Computed values

Task: estimate the DFT (r2SCAN) result for Rh₆IrPd (space group P4/mmm, No. 123).
Answer: resistivity–mean free path product along the worst axis 6.63 ×10⁻¹⁶ Ω m²